First-principles data

## CuHgSbSe3 (P213)
r2SCAN+rVV10 results
density: 6.18 g/cm³
energy of cohesion: 2.78 eV per atom

## SrTi3O4 (P-1)
r2SCAN+U results
density: 4.52 g/cm³
energy relative to competing phases: 103 meV per atom

## HfTi₃O₅ (Cm)
r2SCAN+U results
density: 6.51 g/cm³
energy relative to competing phases: 128 meV per atom

## Mn₃Fe₄ (I4/mmm)
DFT-r2SCAN results
density: 7.29 g/cm³
energy relative to competing phases: 62 meV per atom
energy of cohesion: 3.99 eV per atom
D(E_F): 0.75 per eV per atom